{"formula": "Co1 Fe7 N2", "sg": "P4/mmm, no. 123", "xc": "PBE", "mean density of states in a window of roughly ±0.4 eV centred on EF [states/eV per atom]": 1.025, "spin polarisation near the Fermi level [%]": -49.10, "largest local magnetic moment (spin contribution) [Bohr magnetons]": 2.976}
{"formula": "Bi1 In2 Sb1", "sg": "P4mm, no. 99", "xc": "PET-OMat-S (machine-learned potential)", "remark": "doubtful: it includes the strain energy of another functional's geometry", "formation energy per atom [eV atom⁻¹]": 0.04}
{"formula": "Mg1 P4 Rh6", "sg": "P6̄m2, no. 187", "xc": "PBEsol", "mean density of states in a window of roughly ±0.4 eV centred on EF [states/eV per atom]": 0.438}
{"formula": "S1 Se3 Sr4", "sg": "Pm3̄m, no. 221", "case": "neutral S self-interstitial, 32-atom cell", "xc": "r2SCAN", "largest displacement magnitude among host-lattice atoms [Å]": 0.998}
{"formula": "Mg2 Zn1(001)", "sg": "C2/m, no. 12", "case": "21.3 Å film", "xc": "LDA", "workfunction [eV]": 3.01}
{"formula": "B2 N1 P1", "sg": "R3m, no. 160", "case": "neutral antisite B on the P sublattice, 28-atom cell", "xc": "r2SCAN", "average displacement of first-nearest-neighbor atoms away from the defect site [Å]": -0.144, "largest displacement magnitude among host-lattice atoms [Å]": 0.156}
{"formula": "silicon dioxide", "case": "thin film exposing the (100) face, about 8 Å thick, with S for the outermost O", "xc": "PBEsol", "IP [eV]": 4.18}
{"formula": "InAl2N3", "case": "(11-20) film, about 10 Å thick (on the ordered crystal's own axes), with Sc for the outermost In", "xc": "r2SCAN", "electron affinity χ [eV]": 2.66}
{"formula": "Janus PtSSe", "case": "neutral Pt monovacancy, 27-atom cell, from the pure elements", "xc": "r2SCAN", "remark": "doubtful: it includes the strain energy of another functional's geometry", "E_f [eV]": 2.49}
{"formula": "S3 Se1 Sn2", "sg": "Imm2, no. 44", "case": "neutral Li interstitial, 24-atom cell, from the pure elements", "xc": "r²SCAN+D3(BJ)", "remark": "doubtful: it includes the strain energy of another functional's geometry", "E_f [eV]": -1.86}
{"formula": "Ni1 Pt1 Si2", "sg": "Pmn2₁, no. 31", "xc": "PBEsol", "cell parameter a [Å]": 3.499, "b-axis length [Å]": 5.340, "unit-cell parameter c [Å]": 5.755, "crystallographic density Dx [g/cm^3]": 9.572, "⟨dNN⟩ [Å]": 2.345, "smallest interatomic separation [Å]": 2.341}
{"formula": "Li1 Mg2(0001)", "sg": "P6₃/mmc, no. 194", "case": "15.1 Å film", "xc": "MEAM (force field)", "surface energy per unit area [J/m^2]": 0.72}